{"formula": "m-HfO₂(1̄11) surface with mixed hydroxylation, 2.3 bridging and 2.3 terminal OH per nm²", "case": "reaction O-H* + Ti(OiPr)4 → O-Ti(OiPr)3* + iPrOH (first ligand exchange), 1.31 nm² supercell", "xc": "r²SCAN+rVV10", "remark": "not checked against measurements", "E_ads before reaction (negative = bound) [eV]": -3.39, "reaction energy from separated reactants to separated products [eV]": -3.05, "E_rxn with the gaseous product still adsorbed, relative to the separated reactants [eV]": -2.79}
{"formula": "the reaction COH* → OH* + C* on N/Ti-terminated TiN(100)", "xc": "r²SCAN+rVV10//rev-vdW-DF2", "remark": "not checked against measurements", "ΔE_rxn (species adsorbed separately) [eV]": -0.88}